Calculated properties

With PBEsol on rescaled r2SCAN geometries, we obtain for F_i diffusion in Ta2N (space group P-31m) (remark: not checked against measurements; reaching this path from the most stable site may cost more) a 3D migration energy barrier E_m without zero-point correction of 1.24 eV and a ZPE-corrected 3D migration barrier (ZPE from r2SCAN) of 1.22 eV.
With r2SCAN meta-GGA, we obtain for H_i diffusion in TiC (space group Fm-3m) (remark: not checked against measurements) a 3D migration energy barrier E_m without zero-point correction of 0.59 eV and a zero-point-corrected energy barrier to three-dimensional migration of 0.38 eV.
Calculations on H migration by the interstitial mechanism in Ta2C (space group P-3m1) with r2SCAN+rVV10 on rescaled r2SCAN geometries (remark: not checked against measurements) yield a 3D migration energy barrier E_m without zero-point correction of 2.87 eV and a ZPE-corrected 3D migration barrier (ZPE from r2SCAN) of 2.90 eV.
With r2SCAN+rVV10 on rescaled r2SCAN geometries, we obtain for Cl_i diffusion in Ni3Al (space group Pm-3m) (remark: not checked against measurements; run without spin, though r2SCAN would give the crystal moments; the small cell strains the interstitial, raising its energy; the small cell strains the saddle, raising its energy) a 3D migration energy barrier E_m without zero-point correction of 1.19 eV and a ZPE-corrected 3D migration barrier (ZPE from r2SCAN) of 1.17 eV.